First-principles data

Within DFT-HSE06, WGeSi (I4mm) is found to have a formation energy of -0.13 eV/atom.
Within DFT-HSE06, LaRuP (#129) (remark: doubtful: it includes the strain energy of another functional's geometry) is found to have a formation energy of -1.23 eV/atom.
Na3AlAs2 (#72) was studied in DFT (LDA), where its formation energy equals -0.52 eV/atom.
Within N12, C15 Be2Cu is found to have a formation energy of -0.07 eV/atom.
Within SOGGA, Y3AgZn2 (#164) is found to have a formation energy of -0.33 eV/atom.
Hf3ZrC2S2 (#156) was studied in LAK (remark: doubtful: it includes the strain energy of another functional's geometry), where its formation energy equals -1.45 eV/atom.
Nb2HfC3 (#71) was studied in DFT (LDA) (remark: doubtful: it includes the strain energy of another functional's geometry), where its formation energy equals -0.78 eV/atom.
MgAg2SiSe2S2 (#7) was studied in DFT-r2SCAN, where its formation energy equals -0.71 eV/atom.
NaCaBi (F-43m) was studied in DFT-PBEsol, where its formation energy equals -0.66 eV/atom.
Ga6AlP3Sb4 (R3m) was studied in DFT-r2SCAN, where its formation energy equals -0.28 eV/atom.
Within DFT-r2SCAN, Cd2Si2P3As (#5) is found to have a formation energy of -0.27 eV/atom.
TaRu5 (#65) was studied in DFT-r2SCAN, where its formation energy equals -0.10 eV/atom.